Computed values

compound; theory; result
a Σ11(113) grain boundary in Ir; PET-MAD (a learned potential); "boundary energy 0.455 J/m²; excess volume 0.123 Å"
arsenic diffusion step along Si¹⁺-Si²⁺-O at a thick, rough interface between (001) silicon and SiO2 (entry 16 in model A, with a 2.37 Å Si-Si bond and a 136° Si-O-Si bond angle); HSE06 hybrid DFT; "formation energy relative to the atom in crystalline Si 1.93 eV; energy change in the hop 1.37 eV; migration barrier 1.77 eV"
Si hopping along Si³⁺-O-Ge(for Si⁴⁺) at a Si(110)/SiO2 interface, model D (across 32: Si-O-Si 178°); PET-MAD (a learned potential); "formation energy relative to the atom in crystalline Si 4.62 eV; energy change in the hop -1.07 eV"
oxygen on a monolayer of Co on Cu on Co(0001) at +3% strain; BEEF-vdW (Quantum ESPRESSO); "O adsorption energy at 1/4 ML -2.81 eV; O adsorption energy from 1/4 to 1/2 ML -2.20 eV; change in work function at 1/4 ML 0.33 eV"
clean Σ5(310) Cu GB; PET-MAD (a learned potential, grain ang: 20, relaxed ang: 15); excess volume 0.307 Å
boron diffusion via O-Si⁴⁺-O around site 102 (Si-O-Si bond angles of 141° and 162°) in amorphous SiO2 in the presence of an O vacancy; HSE06 hybrid DFT; "energy change in the hop -0.447 eV; migration barrier 2.17 eV"
H hopping along NH(for O)-Sc(for Si⁴⁺)-O in amorphous SiO2, model A (around 12: Si-O-Si 123° and 154°) at +5.0% strain; PET-MAD (a learned potential); "energy change in the hop 1.54 eV; migration barrier 1.59 eV"
Be migration along O-Ge-O (Ge substituting for Si⁴⁺) at the Si(110)/SiO2 interface under +1.9% strain (model B, around site 8, Si-O-Si angles 129° and 139°); HSE06 hybrid DFT; "energy change in the hop -0.0238 eV; migration barrier 0.96 eV"
O on Pt(111) exposed to 3 L O2 at 350 K; kinetic Monte Carlo on PET-MAD (a learned potential); oxygen coverage 0.41 ML
a Σ3(111) grain boundary in Mo with O in hole 1 and S in hole 3 and its roomy atom taken out; r2SCAN (our DFT code, on a learned potential's structure, mesh ang: 32); "segregation energy per defect -2.45 eV; boundary energy -1.88 J/m²"
B_Si point defect in layer 1 of Si0.5Ge0.5/a-Ti0.33(Si,Ge)0.67 interface sample 4 (site 2, coordination environment: 2 Ti, 2 Ge, 2 Si); HSE06 + spin-orbit coupling; "segregation energy from the bulk -0.503 eV; shift of the electron barrier 0.153 eV"
2-fold supercell of the (10-11) grain boundary in ruthenium with oxygen atoms in interstices 2 and 3; LDA (SIESTA, on a learned potential's structure, single-ζ); specific resistance 0.7181 fΩ m²
a Σ11(113) grain boundary in Rh with P in hole 1 and H in hole 2; r2SCAN (VASP, on a learned potential's structure, coarse mesh); "segregation energy per defect -0.489 eV; boundary energy -0.814 J/m²"
P-decorated Σ11(113) boundary in Rh (interstitial position 1); r2SCAN meta-GGA; "segregation energy per defect -0.956 eV; boundary energy -0.775 J/m²; excess volume 0.917 Å; specific resistance 0.506 fΩ m²"
Cu Σ11(113) grain boundary with Si substituted at the tight site; r2SCAN (our DFT code, relaxing); "segregation energy per defect 0.239 eV; boundary energy 0.722 J/m²; excess volume 1.25 Å; specific resistance 0.3813 fΩ m²"
P for Si in plane 4 (site 1, with 4 Si as neighbours) at a contact of amorphous Ti0.33Si0.67 on Si, sample 1; r2SCAN (VASP, unrelaxed, k points: 4); "segregation energy from the bulk -0.492 eV; shift of the electron barrier -0.797 eV"
Si-site Ga at the junction of amorphous Ti0.50(Si,Ge)0.50 with Si0.5Ge0.5 (wide sample no. 3, plane 5, site no. 3, local environment: 1 Ge, 3 Si); r2SCAN (VASP, relaxed); "segregation energy from the bulk -0.101 eV; shift of the electron barrier 0.333 eV; volume added by the dopant 1.55 Å³"
Ru (10-15) grain boundary (structure 2) with substitutional S at both the loose site and the tight site; r2SCAN (CP2K, on a learned potential's structure); specific resistance 0.8218 fΩ m²
substitutional Sn on Si site 3 (2 Ti and 3 Si neighbors) in layer 1 of the a-Ti0.50Si0.50/Si interface (sample 10); PET-MAD (a learned potential, unrelaxed); segregation energy from the bulk -0.267 eV
W Σ5(310) grain boundary with substitutional Si at the tight site; LDA (CP2K, unrelaxed, basis: double-ζ polarised); specific resistance 2.029 fΩ m²
In-on-Si defect in atomic layer 3 (site 4, next to 4 Si atoms) of the Si/amorphous Ti0.62Si0.38 junction, sample 1; PET-MAD (a learned potential, unrelaxed); segregation energy from the bulk -0.434 eV
oxygen on Rh_ML/Os/Pt(111); RPA (VASP); O adsorption energy at 1/4 ML -1.87 eV
H3Si–Cl bond insertion by SiF2; OrbMol (a learned potential, on PBE0 structures); "binding energy of the complex 12.16 kJ/mol; insertion barrier 65.75 kJ/mol; reaction energy -125.19 kJ/mol"
O on Co(0001) exposed to 3 L O2 at 350 K; kinetic Monte Carlo on r2SCAN (our DFT code); oxygen coverage 0.082 ML